compound & case & theory & result \\
\hline
protonolysis reaction MoCl$_3$F$_2$(g) + HF(g) → MoCl$_2$F$_3$(g) + HCl(g) & - & ωB97X-D3(BJ) & Mo-F distance (new bond in the first product) 1.87 Å; Mo-F Mayer bond order (new bond in the first product) 0.88; Hirshfeld charge on the Mo in the first product 0.91 e; H-Cl distance (new bond in the second product) 1.28 Å; H-Cl Mayer bond order (new bond in the second product) 0.99 \\
MoOF$_4$ + Al(C$_2$H$_5$)$_3$ → MoO(C$_2$H$_5$)F$_3$ + Al(C$_2$H$_5$)$_2$F TS (ligand exchange, gas phase) & singlet channel, step 2 out of 2 & ωB97X-D3(BJ) & Mo-F distance (bond that the reaction breaks) 2.40 Å; Mo-F Mayer bond order (bond that the reaction breaks) 0.21; Al-C distance (bond that the reaction breaks) 2.71 Å; Al-C Mayer bond order (bond that the reaction breaks) 0.09; Mo-C distance (bond that the reaction forms) 2.21 Å; Mo-C Mayer bond order (bond that the reaction forms) 0.92 \\